Computed values

Compound & Space group & System & Functional & Calculated band-gap energy [eV] \\
\hline
orthorhombic Hf$_{2}$ZrN & Cmmm & +2.4% [010] uniaxial strain & DFT (r2SCAN) & 0.0 \\